- cubic SrTiO3 (Pm-3m) containing 2.1×10²¹ cm⁻³ substitutional Nb on Ti sites (12.5% site fraction), periodic charge-neutral doping, pristine r2SCAN lattice constants, SOC not included: HSE06 on r2SCAN geometries (remark: this method missed its lab check; forms that distort the whole host were lower) m*_opt (undoped host, rigid bands, same electron concentration) 0.729 m_e, rigid-band unscreened plasma energy of the pristine host at equal electron density 1.99 eV
- α-Ga2O3 (R-3c) with Sn on 6.25% of the Ga sites (2.6×10²¹ cm⁻³), periodic array of neutral dopants, at the undoped r2SCAN lattice, no spin-orbit coupling: HSE06 on r2SCAN geometries (remark: this method missed its lab check) m*_opt (undoped host, rigid bands, same electron concentration) 0.513 m_e, rigid-band unscreened plasma energy of the pristine host at equal electron density 2.64 eV
- F-43m SiGe host with beryllium incorporated at 1.56% of the germanium lattice positions (3.7×10²⁰ cm⁻³), ordered alloy, periodically repeated neutral dopants, lattice constants fixed at the undoped r2SCAN values, no SOC: LAK on r2SCAN geometries (remark: the same calculation in HSE06 missed its lab check) conductivity effective mass of the undoped host with the same number of holes in the rigid-band model 0.334 m_e, unscreened plasma energy E_p for an equal density of holes in the frozen band structure of the undoped crystal 1.74 eV
- beryllium-doped InAlP2 (P-4m2) containing 3.4×10²⁰ cm⁻³ of substitutional Be_In (3.12% of that sublattice), ordered alloy, periodically repeated neutral dopants, lattice constants fixed at the undoped r2SCAN values, no SOC: DFT-r2SCAN (remark: the same calculation in HSE06 missed its lab check) conductivity effective mass of the undoped host with the same number of holes in the rigid-band model 0.589 m_e, unscreened plasma energy E_p for an equal density of holes in the frozen band structure of the undoped crystal 0.893 eV
- Si3Ge (P-4m2) with P on 1.04% of the Si sites (3.8×10²⁰ cm⁻³), ordered alloy, periodic array of neutral dopants, site beside 4 Si, at the undoped r2SCAN lattice, site symmetry -42m, no spin-orbit coupling: HSE06 on r2SCAN geometries (remark: this method missed its lab check; another form is close in energy, and other methods may prefer it) m*_opt (undoped host, rigid bands, same electron concentration) 0.422 m_e, rigid-band unscreened plasma energy of the pristine host at equal electron density 1.11 eV
- Re-doped 2H-MoS2 (P63/mmc) with 3.12% of Mo sites substituted (5.8×10²⁰ cm⁻³), neutral dopants periodically arranged in the layered bulk, cell fixed to the undoped r2SCAN+rVV10 one, spin-orbit interaction omitted: r2SCAN on r2SCAN+rVV10 geometries (remark: the same calculation in HSE06 missed its lab check) m*_opt (undoped host, rigid bands, same electron concentration) 0.702 m_e, rigid-band unscreened plasma energy of the pristine host at equal electron density 1.06 eV
- α-Ga2O3 (R-3c) doped with Zr on 6.25% of the Ga sites (2.6×10²¹ cm⁻³), periodic charge-neutral doping, pristine r2SCAN lattice constants, SOC not included: LAK on r2SCAN geometries (remark: the same calculation in HSE06 missed its lab check; dopant states pin the Fermi level, so the carrier count is an estimate) m*_opt (undoped host, rigid bands, same electron concentration) 0.507 m_e, rigid-band unscreened plasma energy of the pristine host at equal electron density 2.45 eV